Simulation summary

* Ca<sub>7</sub>Bi<sub>3</sub>O<sub>2</sub> (Cmmm): Meep, on r2SCAN+rVV10 wire grid polarizer contrast ratio at 365 nm 25.9 dB, WGP transmission T (λ = 365 nm) 66 %